Calculated properties

At the r2SCAN+rVV10 level, the AgMnBr4(001) surface in P21/c shows a ΔE_ads(CO) with the XC functional of this run of -0.11 eV and a bond length of adsorbed CO of 1.127 angstrom.